Calculated properties

When an O atom (bonded to 1 In, 2 Ga and 1 Zn; 3.81 Å from the defect) at an O vacancy (charge 0; the missing O was bonded to 3 Ga; nearest metals Ga at 2.2 Å, Ga at 2.3 Å, Ga at 2.3 Å, Zn at 2.8 Å and Ga at 3.1 Å) in amorphous oxide with a metal composition of In:Ga:Zn = 1:4:1 is calculated with DFT-r2SCAN (remark: such values missed their lab check; a learned potential made the glass; includes a lasting rearrangement of the glass), the nuclear quadrupole coupling constant C_Q of ¹⁷O is -2.30 MHz and the asymmetry parameter of the nuclear quadrupole interaction is 0.73.